First-principles data

compound & symmetry & case & theory & remark & result \\
\hline
Mg$_{6}$Ga$_{3}$Si$_{2}$Ge & C2, #5 & -0.8% biaxial strain in the (001) plane & PBEsol+D3(BJ) & - & average DOS within approximately ±0.4 eV of the Fermi level 0.225 states/eV per atom \\
ScAlO2Cl2 & Pmm2 & - & HSE06+BSE & - & exciton binding energy (lowest direct state) 1.363 eV; lowest dipole-allowed exciton energy 4.257 eV; BSE refractive index at 589 nm 1.904 \\
MoPt & Pmma & -1.6% biaxial strain in the (010) plane & MEAM (force field) & - & V/N 14.4 Å^3/atom \\
Li$_{3}$ClI$_{2}$ & Imm2, #44 & -0.75% biaxial strain in the (001) plane & DFT-PBEsol & - & energy difference ΔE with respect to the unstrained lattice 0.149 meV per atom; mean in-plane stress σ$_{∥}$ (positive = tensile) -0.117 GPa \\
Zn$_{2}$Sc$_{3}$InO$_{8}$ & R$\bar{3}$m, #166 & - & DFT-PBEsol & - & CBM effective mass 0.34 m₀ \\
Cd3Ir2Ag & P4/mmm & - & DFT-PBEsol & - & V/N 16.7 Å^3/atom \\
CaPdGa2Pb & I4mm & - & DFT-r2SCAN & - & formation energy -0.51 eV per atom \\
Li2CdSnTeSe3 & Cm & - & DFT-HSE06 & - & highest Γ-point phonon frequency of the simulation cell 336.7 cm^-1; energy of mixing ΔE$_{mix}$ (reference states: Li$_{2}$CdSnTe$_{4}$ and Li$_{2}$CdSnSe$_{4}$, both in space group I$\bar{4}$2m) 6.267 meV per atom \\
Na$_{2}$AcLaSe$_{4}$ & P2/m, #10 & on the lattice of Na2AcYSe4 & DFT-r2SCAN & without LO-TO splitting & highest optical phonon frequency at Γ 184 cm^-1 \\
stannite Ag$_{2}$ZnSnS$_{4}$ & - & -0.5% biaxial strain in the (110) plane & PET-OMAD-S (machine-learned potential) & - & lowest ω$_{opt}$(Γ) (< 0 if imaginary) 49.78 cm^-1 \\
Au$_{4}$InSn$_{3}$ & Pmm2, #25 & - & DFT-r2SCAN & - & theoretical density 11.52 g/cm^3; mean NN distance 2.832 Å; cell length b 5.636 Å; average In-site bond length (6 nearest neighbors) 2.858 Å \\
BeMg$_{3}$TeS$_{3}$ & R3m, #160 & - & DFT-r2SCAN & without LO-TO splitting & highest optical phonon frequency at Γ 473 cm^-1 \\
Au$_{2}$CuIn & I4/mmm, #139 & - & DFT-HSE06 & - & V/N 17.2 Å^3/atom \\
Mg$_{6}$RuIn$_{2}$ & P$\bar{6}$2m, #189 & - & MACE-MPA-0 (machine-learned potential) & - & lowest ω$_{opt}$(Γ) (< 0 if imaginary) 38.24 cm^-1 \\
Ti$_{6}$ZnAl & Pm$\bar{3}$, #200 & - & DFT-HSE06 & - & Hill-averaged Poisson ratio 0.245; longitudinal sound velocity v$_{l}$ (polycrystalline) 6.616 km/s; S-wave velocity of the polycrystalline material 3.843 km/s; Debye temperature from elastic constants 500.2 K \\
Ir$_{2}$In$_{2}$B & Immm, #71 & at 4.5 GPa & r2SCAN+SOC & - & V/N 15.5 Å^3/atom \\